{"compound": "hydroxylated anatase TiO2(001), with 4.7 terminal OH per nm²", "system": "surface O atom (bonded to H and 2 Ti; 1.4 Å below the adsorbate-free surface's top heavy atom) beside intact adsorbed Hf(NMe2)4, coverage 0.78 per nm²", "method": "r2SCAN+rVV10", "remark": "the real surface's full reconstruction is left out; at best metastable, as a reacted form is lower", "O–H bond length [Å]": 0.97, "shortest O-Ti bond distance [Å]": 2.00, "distance from O to its farthest bonded Ti neighbor [Å]": 2.17}
{"compound": "SiH₂OCH(CH₃)₂/Ti₅Si₃(0001) with mixed Si/Ti termination", "method": "optB88-vdW//rev-vdW-DF2", "remark": "the same calculation in rev-vdW-DF2 missed its lab check; the program warned about an electronic state", "formation energy ΔEf with respect to gaseous CH₄, H₂O, SiH₄ and H₂ [eV]": -1.24}